With PET-MAD-S 1.6 (machine-learned potential), we obtain for a niobium atom occupying a tungsten lattice site (NbW) in Hf1 O8 Ti2 W1 (P-4m2, #115) (sublattice concentration 1/4) a substitution energy E_sub of -2.44 eV.
With HSE06, we obtain for Si substituting for Al (site 2 of 5) in Ga3Al5As8 (Pm) (1 in 10) (remark: doubtful: it includes the strain energy of another functional's geometry) a substitution energy E_sub of 2.29 eV.
With PET-OMat-S (machine-learned potential), we obtain for a nitrogen atom occupying a carbon lattice site (NC) (site 2 of 4) in C7 Hf5 Ti2 (C2/m, #12) (sublattice concentration 1/21) a substitution energy E_sub of -2.35 eV.
Calculations on Si substituting for P (site 1 of 3) in In7N3P3As (Cm) (1 in 6) with r2SCAN yield a substitution energy E_sub of 1.79 eV.
Calculations on an osmium atom occupying a ruthenium lattice site (OsRu) in Ru1 Ta2 (P-3m1, #164) (sublattice concentration 1/12) with r2SCAN yield a substitution energy E_sub of -0.10 eV.
With TM, we obtain for a gallium atom occupying an indium lattice site (GaIn) in Bi2 In2 Se5 (P-3m1, #164) (sublattice concentration 1/14) (remark: doubtful: it includes the strain energy of another functional's geometry) a substitution energy E_sub of 0.08 eV.
Calculations on a scandium atom occupying a zirconium lattice site (ScZr) (site 2 of 2) in O8 Sr2 Zr3 (C2/m, #12) (sublattice concentration 1/6) with PBEsol yield a substitution energy E_sub of 2.65 eV.
Calculations on a tantalum atom occupying a hafnium lattice site (TaHf) in Ga5 Hf1 Mn2 (C2/m, #12) (sublattice concentration 1/4) with HSE06 (remark: doubtful: it includes the strain energy of another functional's geometry) yield a substitution energy E_sub of 1.18 eV.
With LDA, we obtain for a gallium atom occupying a magnesium lattice site (GaMg) in K1 Mg1 Si1 Te4 Tl1 (I222, #23) (sublattice concentration 1/4) (remark: doubtful: it includes the strain energy of another functional's geometry) a substitution energy E_sub of 1.57 eV.
Calculations on a magnesium atom occupying an aluminum lattice site (MgAl) in MoSi2-type Au2Al (sublattice concentration 1/9) with MACE-MPA-0 (machine-learned potential) yield a substitution energy E_sub of -0.57 eV.
Calculations on Ru substituting for Sn in Sn6SiO8 (I-4m2) (1 in 12) with SevenNet-l3i5 (machine-learned potential) yield a substitution energy E_sub of 3.43 eV.
With MACE-MPA-0 (machine-learned potential), we obtain for a gallium atom occupying a silicon lattice site (GaSi) in δ-FeAl3Si2 (Pbcn, #60) (sublattice concentration 1/8) a substitution energy E_sub of 0.06 eV.